Calculated properties

TaW2Mo13 [P4/mmm] by PET-MAD-S 1.6 (machine-learned potential) → bulk modulus 184 GPa
monoclinic ordered CuInSi$_{0.5}$Ge$_{0.5}$Se$_{4}$ [C2] by DFT (r2SCAN) → conduction-band effective mass 0.18 m_0
In3PAs2 [P-3m1] by hybrid DFT (HSE06) (remark: doubtful) → density of states N(E) averaged over approximately E$_{F}$ ± 0.2 eV 0.344 states/eV per atom
orthorhombic carbon disulfide [Cmce] by HISS → conduction-band effective mass 1.32 m_0
monoclinic C$_{8}$H$_{5}$NiS$_{5}$ [P2$_{1}$], at 1.5 GPa by DFT (PBEsol) → highest spin moment of any atom 0.359 μB
monoclinic ordered Al$_{0.25}$Sc$_{0.5}$In$_{0.25}$N [P2/m] by B3LYP → computed minimum direct band gap 3.157 eV
hexagonal CoNi$_{3}$ [P$\bar{6}$m2], +0.5% isotropic strain within the (0001) plane by DFT (PBEsol) → total magnetic moment per atom 0.87 μB per atom [lab value: unstrained Co0.25Ni0.75 (alloy, Fm-3m): saturation moment per atom = 0.89 μB]
tetragonal HfO$_{6}$SnZr [I4mm] by r2SCAN+rVV10 → conduction-band effective mass 0.34 m_0
orthorhombic Ba$_{2}$HgP$_{2}$ [Cmc2$_{1}$] by DFT (r2SCAN) → conduction-band effective mass 0.22 m_0
monoclinic Au$_{3}$Cu$_{7}$ [C2/m] by DFT (r2SCAN) → formation enthalpy -0.04 eV atom⁻¹
NiPt2Cu4 [R3m] by optPBE-vdW (remark: doubtful: it includes the strain energy of another functional's geometry) → formation enthalpy 0.03 eV atom⁻¹
Ca3Nb2O8 [R-3m] by optB88-vdW → conduction-band effective mass 0.48 m_0
tetragonal BeCdO$_{4}$Sn [I$\bar{4}$] by TM → conduction-band effective mass 0.25 m_0
triclinic C$_{24}$H$_{16}$F$_{4}$I$_{2}$N$_{2}$ [P$\bar{1}$], -1.2% [010] uniaxial strain by rVV10 (remark: doubtful: a reported test of magnetic order or of stability may not show what is said of it) → strain energy per atom -0.389 meV per atom
monoclinic yttrium oxide [C2/m] by MS1 → harmonic average of the effective mass of holes over crystal directions 1.318 m_0
Ba2Ag2Zn4GaPb [C2], -1.6% uniaxial strain along [010] by DFT (PBEsol) → computed band-gap energy 0.00 eV